When AlCu in P4/mmm (uniaxial [110] strain of -2.25%) is calculated with DFT (PBE), the lowest Γ-point phonon frequency excluding acoustic modes (imaginary reported as negative) is 202.3 cm^-1.
We ran DFT (r2SCAN) on In2GaSb3 in P3m1 (remark: doubtful: it includes the strain energy of another functional's geometry) and found that its formation energy is -0.21 eV/atom.
We ran DFT (PBE) on CsLiPb2Cl6 in P4/mmm (under 6 GPa pressure) and found that its V/N is 30.0 Å3/atom.
We ran DFT (PBE) on VZr2NbSi4 in Pmmm and found that its formation energy is -0.39 eV/atom.
We ran DFT (r2SCAN) on Bi4AsO4I in C2/m (uniaxial [001] strain of -0.75%) and found that its ΔE vs. the undeformed cell is 0.285 meV atom⁻¹ and its axial stress under uniaxial loading (tensile positive) is -0.597 GPa.
When Pb5Bi in R32 is calculated with SevenNet-l3i5 (machine-learned potential) (remark: without LO-TO splitting), the top zone-centre optical mode is 45 cm^-1.
When ordered Ta0.5Nb0.5C in Pmmn is calculated with DFT (r2SCAN), the formation energy is -0.71 eV/atom.
When ordered Ga0.5In1.5O3 in Pm (uniaxial ε_[100] = +3%, ε⊥ = 0) is calculated with optB88-vdW, the theoretical smallest direct gap is 0.848 eV.
When NiAs-type palladium monotelluride is calculated with MACE-MPA-0 (machine-learned potential) (remark: without LO-TO splitting), the top zone-centre optical mode is 136 cm^-1.
When zinc-blende GaP in F-43m is calculated with WC, the me* is 0.32 m₀. In experiments on it, the electron mass is 0.25 m_e (n-type, cyclotron mass, B along [100], pulsed-field cyclotron resonance).
We ran PET-OMat-S (machine-learned potential) on HfTiVN3 in C2/m and found that its maximum zone-centre vibrational frequency of the computational cell is 712.2 cm^-1 and its energy difference ΔE with respect to the Imm2 ordered configuration is -0.054 meV atom⁻¹.
We ran MACE-MPA-0 (machine-learned potential) on HfSnTi2O8 in P2 and found that its polycrystalline shear modulus in the Voigt-Reuss-Hill approximation is 49.00 GPa, its modulus of elasticity (Hill average) is 133.8 GPa, its Hill-averaged Poisson ratio is 0.365, its polycrystalline longitudinal elastic wave velocity vl is 6.440 km s⁻¹, its S-wave velocity of the polycrystalline material is 2.969 km s⁻¹ and its elastic Debye temperature θD is 423.9 K.
We ran DFT (PBEsol) on Li2NiTiS4 in P2/m (uniaxial [001] strain of +1%) and found that its DOS near EF (about ±0.2 eV) is 0.474 states/eV per atom, its spin polarization ratio near the Fermi energy is -28.11 %, its largest atomic spin magnetic moment is 0.234 μB, its ΔE vs. the undeformed cell is 0.263 meV atom⁻¹ and its axial stress under uniaxial loading (tensile positive) is 0.611 GPa.
When RbGeBrI2 in Cm (+1.2% uniaxial strain along [001]) is calculated with DFT (PBE), the theoretical smallest direct gap is 1.455 eV.
When Ag4PbP10 in R3m is calculated with PET-MAD-S 1.6 (machine-learned potential) (remark: without LO-TO splitting), the top zone-centre optical mode is 453 cm^-1.
We ran DFT (PBEsol) on cadmium germanium diarsenide (CdGeAs2) in Pmm2 and found that its volumetric mass density is 5.510 g/cc and its average nearest-neighbor distance is 2.515 Å. In the lab, CdGeAs2 (amorphous) shows a density of 5.35 g/cm³ (melt-quenched glass).